DFT results

formula & symmetry & theory & remark & E − E(Cmcm) [meV per atom] \\
\hline
InI & F-43m & PET-OMAD-S (machine-learned potential) & - & 208.8 \\
cubic perovskite SrHfO₃ & - & MACE-MPA-0+D3(BJ) (machine-learned potential) & - & 35.20 \\
orthorhombic SnTe & Pnma & LDA & doubtful: it includes the strain energy of another functional's geometry & -2.76 \\
rock-salt AgCl & - & PBE & - & -33.75 \\